potassium indium telluride KInTe2 (space group I4/mcm)
functional: vdW-DF3-opt1
heat of formation: -0.74 eV per atom

cadmium zinc oxide Cd3Zn4O7 (space group Cm), substitutional nickel impurity at the zinc site (Ni(Zn)) (site 4 of 4), substitution level 1/8
functional: r2SCAN
total magnetic moment per cell: 2.056 μB
largest atomic spin magnetic moment: 1.648 μB

AgTeI (space group C2/m), (010) surface plane, 4.2 Å slab
functional: LDA
remark: doubtful: it includes the strain energy of another functional's geometry
surface energy: 0.43 J m-2

cesium gadolinium selenide CsGdSe2 (space group R-3m)
functional: PBEsol
calculated E_g: 1.36 eV

intermetallic La2Ni3PdAu3 (space group Cm)
functional: PBEsol
remark: doubtful: the cell and its end members may not have kept one structure
energy relative to the composition-weighted average of La2Ni3Pd4 and La2Ni3Au4 in their Fmmm forms: -9.413 meV per atom

TiTa2Fe3 (space group P4/mmm), neutral Fe vacancy (14-fold site), 24-atom cell, from the pure elements
functional: PBEsol
E_f: 1.69 eV

AgInSe2 (space group R-3m), Sc substituting for Ag, 1 in 7
functional: PBEsol
N(E) within ~0.4 eV of E_F: 0.170 states/eV per atom

Hf3Ta2NbN6 (space group P3m1), C substituting for N (site 4 of 6), 1 in 24
functional: SCAN+rVV10
remark: doubtful: it includes the strain energy of another functional's geometry
substitution energy E_sub: 1.55 eV

intermetallic Mg2Sc3Ag (space group P4/mmm)
functional: PBEsol
N(E) within ~0.4 eV of E_F: 1.084 states/eV per atom
Hill-averaged shear modulus G_H: 30.88 GPa
E_VRH: 79.07 GPa
second-order elastic constant C11: 86.03 GPa
second-order elastic constant C12: 52.63 GPa
second-order elastic constant C13: 50.06 GPa

ordered TaW0.5Mo0.5 (space group P4/mmm)
functional: WC
N(E) within ~0.2 eV of E_F: 0.704 states/eV per atom
Fermi velocity averaged over the Fermi surface: 6.505 10⁵ m/s

cesium lanthanum lutetium sulfide Cs2LaLuS4 (space group P-3m1), neutral lanthanum vacancy defect (Vac(La)), pure-element reservoirs, 32-atom supercell
functional: PBEsol
E_f: 9.96 eV

ilmenite magnesium titanium trioxide, substitutional gallium impurity at the magnesium site (Ga(Mg)), substitution level 1/8
functional: r2SCAN+D3(BJ)
total magnetic moment per cell: 1 μB
largest atomic spin magnetic moment: 0.110 μB

intermetallic Be2Ru (space group P6_3/mmc), (10-10) surface plane, 3.7 Å slab
functional: HSE06
remark: doubtful: it includes the strain energy of another functional's geometry
surface energy: 3.08 J m-2

NbCsP2O8 (space group C2/m), neutral phosphorus self-interstitial (P(i)), 36-site supercell
functional: r2SCAN
total magnetic moment per cell: 1 μB
largest atomic spin magnetic moment: 0.516 μB

intermetallic LaPd4Sn2 (space group P4_2/mnm)
functional: HSE06
calculated E_g: 0.00 eV

Ca3Pd2 (space group R-3), La substituting for Ca (14-fold site), 1 in 18
functional: r2SCAN+SOC
remark: doubtful: it includes the strain energy of another functional's geometry
substitution energy E_sub: -0.21 eV